| Crystal | Space group | System | Theory | Remark | Result |
|---|---|---|---|---|---|
| Ta$_{3}$O$_{7}$F | Cmmm | (010) slab, film 10.7 angstroms in thickness | HISS | - | ionization energy 7.13 eV |
| Pd-Cu-In compound Pd$_{8}$CuIn$_{2}$ | C2/m | (100) slab, film 6.7 angstroms in thickness | r2SCAN | - | density of states within about 0.2 eV of the Fermi level 0.624 states/eV per atom |
| Mg-Rh-Ag compound Mg$_{5}$RhAg | P4/mmm | neutral missing rhodium atom (V$_{Rh}$), 28-atom supercell, elemental reference states | HSE06 | doubtful: it includes the strain energy of another functional's geometry | formation energy 2.23 eV |
| Ca-Pd-Au compound Ca$_{3}$Pd$_{2}$Au$_{7}$ | C2/m | zirconium atom occupying a calcium lattice site (Zr$_{Ca}$) (20-fold site), 1 out of 9 | vdW-DF-C09 | doubtful: it includes the strain energy of another functional's geometry | substitution energy 1.90 eV |
| Fe-Rh-Pt compound FeRh$_{2}$Pt | P4/mmm | neutral missing iron atom (V$_{Fe}$), periodic cell with 32 atoms | r2SCAN | - | density of states within about 0.4 eV of the Fermi level 0.806 states/eV per atom; spin polarisation near the Fermi level -1.90 %; net spin moment of the cell 30.14 μB; largest spin moment on one atom 3.492 μB |
| lanthanum platinum arsenide (LaPtAs) | P6$_{3}$/mmc | - | r2SCAN+D3(BJ) | - | density of states within about 0.4 eV of the Fermi level 0.303 states/eV per atom |
| BaCaMgZn | F-43m | neutral Ca-on-Mg antisite, 32-atom cell, from the pure elements | r2SCAN | - | formation energy 0.54 eV |
| Zn$_{3}$S$_{2}$Se | P3m1 | - | PET-MAD-S 1.6 (machine-learned potential) | - | volume 20.6 Å³/atom |